Simulation summary

gas-phase dissociative ionization e⁻ + YCl2(OSiMe3) → YCl2⁺ + OSiMe3 + 2 e⁻; PBE0-D3(BJ)//ωB97X-D3(BJ) (remark: not checked against measurements); thermodynamic threshold (T = 0 K): 12.21 eV
the gas-phase dissociative ionization e⁻ + Cr(CO)5(PH3) → Cr(CO)5 + PH3⁺ + 2 e⁻; r2SCAN-D4//ωB97X-D3(BJ) (remark: not checked against measurements); thermodynamic threshold (T = 0 K): 11.22 eV
the gas-phase dissociative electron attachment e⁻ + Ti(vinyl)(NMe2)3 → Ti(vinyl)(NMe2)2⁻ (rearranged) + NMe2; ωB97M-V//ωB97X-D3(BJ) (remark: not checked against measurements); thermodynamic threshold (T = 0 K): 3.01 eV
the gas-phase dissociative electron attachment e⁻ + V(NtBu)I3 → V(NtBu)I2 + I⁻; ωB97M-V//ωB97X-D3(BJ) (remark: not checked against measurements; far from the other functionals; the double hybrid and the other functionals disagree); thermodynamic threshold (T = 0 K): -1.10 eV
gas-phase dissociative electron attachment e⁻ + Cr(CO)5(NCMe) → Cr(CO)4(NCMe)⁻ (rearranged) + CO, NCMe: acetonitrile; ωB97M-V//ωB97X-D3(BJ) (remark: not checked against measurements; the double hybrid and the other functionals disagree); thermodynamic threshold (T = 0 K): 0.34 eV
the gas-phase dissociative ionization e⁻ + TiCl4(py) → TiCl4 + pyridine⁺ + 2 e⁻, py: pyridine; r2SCAN-D4//ωB97X-D3(BJ) (remark: not checked against measurements); thermodynamic threshold (T = 0 K): 9.46 eV
gas-phase ion-pair formation e⁻ + Sn(OH)(iPr-amd) → Sn(OH)⁻ + iPr-amd⁺ (rearranged) + e⁻, iPr-amd: N,N'-diisopropylacetamidinato; r2SCAN-D4//ωB97X-D3(BJ) (remark: not checked against measurements); thermodynamic threshold (T = 0 K): 8.17 eV
gas-phase dissociative ionization e⁻ + Si(NMe2)3(OMe) → Si(NMe2)2(OMe) + NMe2⁺ (rearranged) + 2 e⁻; PBE0-D3(BJ)//ωB97X-D3(BJ) (remark: not checked against measurements); thermodynamic threshold (T = 0 K): 9.94 eV
Cl⁻ production by DEA to gas-phase GaCl2(NC4H8) with GaCl(NC4H8) as the neutral fragment, ligand: pyrrolidino; CCSD(T)//ωB97X-D3(BJ) (remark: not checked against measurements); thermodynamic threshold (T = 0 K): 0.87 eV
gas-phase dissociative ionization e⁻ + MgCp(NEt2) → MgCp + NEt2⁺ (rearranged) + 2 e⁻; ωB97M-V//ωB97X-D3(BJ) (remark: not checked against measurements); thermodynamic threshold (T = 0 K): 8.19 eV
gas-phase dissociative ionization e⁻ + Co(CO)2(NO)(PMe3) → Co(CO)2(NO) + PMe3⁺ + 2 e⁻; ωB97M-V//ωB97X-D3(BJ) (remark: not checked against measurements; spin-contaminated); thermodynamic threshold (T = 0 K): 9.37 eV
gas-phase dissociative ionization e⁻ + MgCpCl → MgCl + Cp⁺ + 2 e⁻; B2GP-PLYP-D3(BJ)//ωB97X-D3(BJ) (remark: not checked against measurements); thermodynamic threshold (T = 0 K): 11.78 eV
gas-phase dissociative electron attachment e⁻ + CoCp(vtms) → CoCp⁻ + SiMe3(vinyl), vtms: vinyltrimethylsilane; ωB97M-V//ωB97X-D3(BJ) (remark: not checked against measurements; a structure keeps a stray imaginary mode); thermodynamic threshold (T = 0 K): 1.21 eV
gas-phase dissociative electron attachment e⁻ + As(OH)(OiPr)2 → As(OH)(OiPr)⁻ + OiPr; ωB97M-V//ωB97X-D3(BJ) (remark: not checked against measurements); thermodynamic threshold (T = 0 K): 2.54 eV
gas-phase dissociative ionization e⁻ + MgCl(NEtMe) → Mg(NEtMe) + Cl⁺ + 2 e⁻; B2GP-PLYP-D3(BJ)//ωB97X-D3(BJ) (remark: not checked against measurements); thermodynamic threshold (T = 0 K): 17.70 eV
gas-phase ion-pair formation e⁻ + C5Me5H → C10H15⁺ (SMILES [CH2]C1=C(C)C(C)C(C)=C1C) + H⁻ + e⁻, parent molecule: pentamethylcyclopentadiene; CCSD(T)//ωB97X-D3(BJ) (remark: not checked against measurements); thermodynamic threshold (T = 0 K): 9.66 eV
gas-phase ion-pair formation e⁻ + Ti(vinyl)(NMe2)3 → Ti(vinyl)(NMe2)2⁺ + NMe2⁻ + e⁻; ωB97M-V//ωB97X-D3(BJ) (remark: not checked against measurements); thermodynamic threshold (T = 0 K): 8.72 eV
the gas-phase dissociative ionization e⁻ + Co(CF3)(CO)3 → Co(CF3)(CO)2 + CO⁺ + 2 e⁻; ωB97M-V//ωB97X-D3(BJ) (remark: not checked against measurements; a ground state's spin is unsure); thermodynamic threshold (T = 0 K): 15.03 eV
gas-phase ion-pair formation e⁻ + MgCp(OSiMe3) → Mg(OSiMe3)⁺ (rearranged) + Cp⁻ + e⁻; ωB97M-V//ωB97X-D3(BJ) (remark: not checked against measurements); thermodynamic threshold (T = 0 K): 8.77 eV
gas-phase dissociative electron attachment e⁻ + RuH(iPr-amd)(CO)2 → RuH(CO)2⁻ + iPr-amd, iPr-amd: N,N'-diisopropylacetamidinato; r2SCAN-D4//ωB97X-D3(BJ) (remark: not checked against measurements); thermodynamic threshold (T = 0 K): 2.39 eV
gas-phase ion-pair formation e⁻ + GeH2(NMe2)2 → GeH2(NMe2)⁻ + NMe2⁺ (rearranged) + e⁻; CCSD(T)//ωB97X-D3(BJ) (remark: not checked against measurements); thermodynamic threshold (T = 0 K): 7.29 eV
gas-phase ion-pair formation e⁻ + V(NtBu)Cl3 → V(NtBu)Cl2⁺ + Cl⁻ + e⁻; ωB97M-V//ωB97X-D3(BJ) (remark: not checked against measurements); thermodynamic threshold (T = 0 K): 8.39 eV
gas-phase dissociative electron attachment e⁻ + LaCp2H → LaCpH + Cp⁻; ωB97M-V//ωB97X-D3(BJ) (remark: not checked against measurements); thermodynamic threshold (T = 0 K): 2.68 eV
gas-phase dissociative ionization e⁻ + MoO2(NEtMe) → MoO2 + NEtMe⁺ (rearranged) + 2 e⁻; CCSD(T)//ωB97X-D3(BJ) (remark: not checked against measurements; some of this molecule's thresholds have a large triples correction); thermodynamic threshold (T = 0 K): 9.28 eV